r²SCAN+rVV10 run on C14H15NO7 (space group P21, monoclinic) finished: electron effective mass along the a axis = 1.5 m₀
r2SCAN run on Cu1 Sc1 Sn1 (space group F-43m, cubic) finished: elastic tensor component C11 = 171 GPa, elastic tensor component C12 = 55.3 GPa, elastic tensor component C44 = 63.4 GPa
r2SCAN run on Pd5Te6 (space group C2/m) finished: Im ε_inter at ħω = 3 eV = 4.5, Im ε_inter at ħω = 5 eV = 6.3
r2SCAN run on In3 Mg8 Sn2 (space group Cmmm, orthorhombic) finished: unscreened intraband plasma energy = 2.87 eV, lowest bare plasma energy over all polarisations = 1.84 eV, first (lowest) plasmon energy = 11.63 eV, solar absorptivity of the opaque material = 38 %, luminous transmittance T_lum for a 10 nm thin film = 10 %, hyperbolic window width = 0.16 eV
HSE06 run on F6 V1 Y1 (space group Fm-3m, cubic) finished: calculated bandgap energy = 3.53 eV
r2SCAN run on Al3 Ca4 Cu2 (space group C2/m, monoclinic) finished: G-modulus = 21.7 GPa, Young's modulus E = 54.1 GPa, ν = 0.25, ρ_calc = 2.83 g/cm³, bulk modulus (K) = 32.8 GPa, elastic anisotropy index Aᵁ = 1.3
r²SCAN shifted to the HSE06 gap run on K4 Li1 Np3 O12 (space group Im-3m, cubic) finished: lowest photon energy with direct absorption coefficient α_dir ≥ 10 μm⁻¹ = 4.56 eV, absorption coefficient at 589 nm from direct transitions = 0.00 per μm, photovoltaic efficiency limit of a 0.5 μm film from direct optical transitions = 0.3 %
r2SCAN run on BaRhIn (space group P213) finished: ħω_p = 1.99 eV, Fermi-surface rms average of vF = 2.87 ×10⁵ m/s, ρ0 × λ = 37.8 ×10⁻¹⁶ Ω m²
r2SCAN run on ordered YMg1.5Zn1.5 (space group R3m, rhombohedral) finished: Y 4d partial density of states at the Fermi level per eV per Y atom = 0.72, Zn 3d partial density of states at the Fermi level per eV per Zn atom = 0.008
r2SCAN run on Rh1 Ta2 Ti5 (space group Fmm2, orthorhombic) finished: unscreened intraband plasma energy = 4.27 eV, lowest bare plasma energy over all polarisations = 4.04 eV, first (lowest) plasmon energy = 14.37 eV, LSPR quality factor −ε′/ε″ (λ = 633 nm) = 0.08, solar absorptivity of the opaque material = 36 %, luminous transmittance T_lum for a 10 nm thin film = 19 %
r²SCAN+U run on K1 Mo5 O13 (space group P21, monoclinic) finished: bulk/shear modulus ratio = 2.16, longitudinal acoustic velocity = 6.32 km/s, shear wave velocity = 3.38 km/s, average speed of sound = 3.78 km/s, θD = 475 K, lower limit of lattice thermal conductivity = 1.3 W/m·K
r2SCAN run on Ca1 Ga1 (space group Cmcm, orthorhombic) finished: average QTAIM charge of Ca = 1.34 e, average QTAIM charge of Ga = -1.34 e
r2SCAN run on Cu1 F8 H2 Sr1 (space group P-1, triclinic) finished: magnetic moment per atom = 0.00 μB/atom
r2SCAN run on ordered Hg0.2Cd0.8O (space group I4/m, tetragonal) finished: ħω_p = 1.08 eV, Fermi-surface rms average of vF = 2.70 ×10⁵ m/s, ρ0 × λ = 200 ×10⁻¹⁶ Ω m², minimum unscreened plasma frequency = 1.02 eV, maximum Drude plasma frequency = 1.20 eV, ρλ product along the best axis = 114 ×10⁻¹⁶ Ω m²
r2SCAN run on Au3 Ba2 Zn1 (space group Fmmm, orthorhombic) finished: hyperbolic window width = 0.00 eV, mean imaginary part of the interband dielectric function from 800 to 2500 nm = 17
r²SCAN shifted to the HSE06 gap run on Ba4 Li1 O12 Pu3 (space group C2/m, monoclinic) finished: refractive index n for 589 nm light polarised almost normal to the a–b plane = 2.08, RI at 589 nm (along b) = 2.09, index of refraction at 589 nm along a principal axis tilted 6° from a = 2.17
r2SCAN run on Pt2 Rb1 S3 (space group R-3m, rhombohedral) finished: electron DOS mass mde = 1.4 m₀, CB effective density of states at room temperature = 4e+19 cm⁻³, ΔE to next CB = 0.48 eV, hole effective mass mh* = 1.8 m₀, DOS effective mass m*_DOS (holes) = 7.3 m₀, Nv at room temperature = 5e+20 cm⁻³
r2SCAN run on In5 Pt3 Sn1 (space group C2/c, monoclinic) finished: ħω_p = 6.24 eV, Fermi-surface rms average of vF = 9.62 ×10⁵ m/s, ρ0 × λ = 12.8 ×10⁻¹⁶ Ω m², minimum unscreened plasma frequency = 6.06 eV, maximum Drude plasma frequency = 6.34 eV, ρλ product along the best axis = 12.0 ×10⁻¹⁶ Ω m²
HSE06 run on Al1 O6 Sb1 Th1 (space group P312, trigonal) finished: calculated bandgap energy = 5.65 eV
r2SCAN run on ordered Sc7Zr0.5Ti0.5 (space group Amm2, orthorhombic) (remark: metallic, and in good metals electrons carry most of the heat) finished: bulk/shear modulus ratio = 1.56, longitudinal acoustic velocity = 5.82 km/s, shear wave velocity = 3.42 km/s, average speed of sound = 3.80 km/s, θD = 390 K, lower limit of lattice thermal conductivity = 0.84 W/m·K
r2SCAN run on ordered Sc2Sn0.5Ge0.5C (space group P-6m2, hexagonal) finished: average Bader volume of Sc = 10.7 Å^3, average Bader volume of Sn = 32.8 Å^3, average Bader volume of Ge = 28.5 Å^3, average Bader volume of C = 17.8 Å^3
r²SCAN+rVV10 run on C26H22Cu3N8O10 (space group P-1, triclinic) finished: V/N = 9.6 Å^3/atom
r²SCAN+rVV10 run on B1 H5 P2 (space group P1, triclinic) finished: electron effective mass = 0.99 m₀
r²SCAN + SOC run on I2 O1 Rb6 S1 (space group Fm-3m, cubic) finished: r2SCAN+SOC band gap = 1.32 eV
r2SCAN run on Mg3 O8 Ta2 (space group Cmce, orthorhombic) finished: Ta 5d PDOS per atom integrated over occupied states = 2.5, occupied Ta 5d band center relative to the valence band maximum = -3.11 eV, O 2p PDOS per atom integrated over occupied states = 5.1, occupied O 2p band center relative to the valence band maximum = -2.03 eV
r2SCAN run on Ac1 B3 Ca4 O10 (space group Cm, monoclinic) finished: effective mass mn* for electrons 4° away from the c axis = 0.45 m₀, electron effective mass me* along the b direction = 0.56 m₀, electron mass in a direction 4° away from the perpendicular to the b–c plane = 0.89 m₀
r²SCAN + SOC run on Y2HgS4 (space group Fd-3m) finished: r2SCAN+SOC band gap = 0.69 eV
r2SCAN run on ordered Al2CSe0.5S0.5 (space group I-4, tetragonal) finished: G-modulus = 71.3 GPa, Young's modulus E = 177 GPa, ν = 0.24, ρ_calc = 3.19 g/cm³, bulk modulus (K) = 115 GPa, elastic anisotropy index Aᵁ = 0.69
r²SCAN+rVV10 run on Na3BiO(OH)4·2H2O (space group P-1) finished: G-modulus = 15.7 GPa, Young's modulus E = 40.9 GPa, ν = 0.30, ρ_calc = 3.66 g/cm³, bulk modulus (K) = 32.6 GPa, elastic anisotropy index Aᵁ = 4.0
HSE06 run on Br6 Mn1 Na1 Rb2 (space group Fm-3m, cubic) finished: calculated bandgap energy = 0.00 eV
r²SCAN+U run on Ba2AlV2F11 (space group P32) finished: F 2p PDOS per atom integrated over occupied states = 5.7, occupied F 2p band center relative to the valence band maximum = -6.28 eV
r2SCAN run on Hf1 Ir1 Y1 (space group Pnma, orthorhombic) finished: Y 4d partial density of states at the Fermi level per eV per Y atom = 0.74, Hf 5d partial density of states at the Fermi level per eV per Hf atom = 0.90, Ir 5d partial density of states at the Fermi level per eV per Ir atom = 0.20